First-principles data

1. polar orthorhombic ZrO₂: DFT (PBE) mh* (harmonic average over directions) 1.892 m0
2. Mg₂YNbO₆ (Cc, no. 9): DFT (PBE) (remark: doubtful) mh* (harmonic average over directions) 4.082 m0
3. CsRbPtI₆ (F4̄3m, no. 216): DFT (PBE) (remark: doubtful) mh* (harmonic average over directions) 0.966 m0
4. BaCu₂O₂ (I4₁/amd, no. 141), -3% equibiaxial strain in (100): mBJ mh* (harmonic average over directions) 1.068 m0
5. Mg2TiGeO6 (R3), on the lattice of Mg2SnGeO6: DFT (PBE) (remark: doubtful) mh* (harmonic average over directions) 1.725 m0
6. ordered Sc₀.₇₅In₀.₂₅N (R3̄m, no. 166), +1.6% equibiaxial strain in (0001): DFT (PBEsol) mh* (harmonic average over directions) 0.551 m0
7. Sc2Al3BN6 (P3m1): DFT (r2SCAN) mh* (harmonic average over directions) 1.466 m0
8. SrSc₂HfO₆ (Imm2, no. 44): DFT (PBEsol) mh* (harmonic average over directions) 1.160 m0
9. 24R-SiC (R3m, no. 160): GFN1-xTB (tight binding) mh* (harmonic average over directions) 0.912 m0 [lab value: SiC (α, P63mc): hole mass 1 m_e (weighted average)]
10. YAl₄N₅ (I4/mmm, no. 139): DFT (r2SCAN) mh* (harmonic average over directions) 0.325 m0
11. ordered Hf₀.₅Zr₀.₅Si₀.₅Ge₀.₅Te₄, atomically thin sheet, uniaxial strain of -1% parallel to the shortest primitive vector: DFT (PBE) mh* (harmonic average over directions) 0.197 m0, strain energy Es 0.779 meV atom⁻¹, σ2D (uniaxial, tensile positive) -0.684 N/m
12. Pb₂TiSnO₆ (Pmm2, no. 25), +1.5% equibiaxial strain in (001): DFT (PBEsol) mh* (harmonic average over directions) 0.602 m0, strain energy Es 4.169 meV atom⁻¹, mean in-plane stress (negative in compression) 3.588 GPa
13. Ca4PdO6 (R-3c), -3.6% biaxial strain in the (0001) plane, other dimensions held: LAK mh* (harmonic average over directions) 1.913 m0, strain energy Es 31.07 meV atom⁻¹, mean in-plane stress (negative in compression) -11.64 GPa
14. BiSbS₃ (C2, no. 5): optB88-vdW mh* (harmonic average over directions) 0.628 m0
15. SbPO₅ (C2/c, no. 15): optB88-vdW mh* (harmonic average over directions) 3.498 m0
16. InGa₅Te₆, atomically thin sheet, strained -1.2% along both in-plane axes: DFT (r2SCAN) mh* (harmonic average over directions) 0.379 m0, strain energy Es 2.482 meV atom⁻¹, mean in-plane 2D stress (positive = tensile) -0.744 N/m